Calculated properties

crystal; symmetry; system; functional; remark; result
tetragonal FeNb3Rh2; #123; -; PET-OMat-S (machine-learned potential); -; cell volume per atom 15.5 Å³/atom
monoclinic GaO8V3; #8; [010] axis strained uniaxially by -2.4%; HSE06; -; cell volume per atom 11.2 Å³/atom
trigonal MgO8Zn7; #156; (0001)-plane biaxial strain: -1.5%; r2SCAN; without LO-TO splitting; highest Γ-point phonon frequency 572 1/cm
BaHfP2O8; P-3m1; -; PBEsol; -; average electron effective mass 0.69 m_e